hydroxylated monoclinic HfO2(-111), with 2.3 terminal OH and 2.3 bridging OH per nm², reaction O-H* + GeF4 → O-GeF3* + HF (first ligand exchange), 1.31 nm² cell | rev-vdW-DF2//r²SCAN+rVV10 (remark: r2SCAN+rVV10 missed its lab check on barriers) | energy of the transition state with respect to the infinitely separated reactants: -1.59 eV | reverse activation barrier E_a,r with respect to the adsorbed products: 0.60 eV